Simulation summary

ωB97M-V//r2SCAN+rVV10 gives PH3(ads) on surface-fluorinated monoclinic-phase ZrO2(-111) with 18.0 F per 100 Å² (coverage 0.75 per nm², intact) (remark: not checked against measurements; the surface is metastable, as it has a lower form; a bond of the surface opens) an adsorption energy (negative if bound) of -0.65 eV.

r2SCAN+rVV10 predicts that OH adsorbed on amorphous SiO2 with 2.1 OSiMe3 and 2.1 OH per nm² (coverage 0.69 per nm², intact) (remark: not checked against measurements; distant slab atoms move, so it may depend on the cell's size; one small patch, and a learned potential made the glass; the surface is metastable, as it has a lower form) has an adsorption energy (negative if bound) of -0.47 eV.

r2SCAN+rVV10 gives AlMe2(OiPr) adsorbed on Si(100)-(2×1), with one OH and one H on each dimer, and every OH on the same side of the row (coverage 0.85 per nm², intact) (remark: not checked against measurements; counts from the monomer, though the vapour can be largely dimers) an adsorption energy (negative if bound) of -1.72 eV.

r2SCAN+rVV10 predicts that phenol adsorbed on bare RuAl(110) (coverage 1.00 per nm², intact) (remark: this method missed its lab check) has an adsorption energy (negative if bound) of -1.89 eV.